DFT results

formula & space group & functional & remark & calculated band gap E$_{g}$ [eV] \\
\hline
NdCuGe & P6$_{3}$/mmc, #194 & r2SCAN & 4f levels left out & 0.00 \\
LiHoTe$_{2}$ & Fd$\bar{3}$m, #227 & HSE06 & 4f levels left out & 1.52 \\
Pb(CO$_{3}$)$_{2}$ & Pa$\bar{3}$, #205 & r2SCAN & - & 2.48 \\
CuPt-ordered In2AsP & R3m & HSE06 & - & 0.77 \\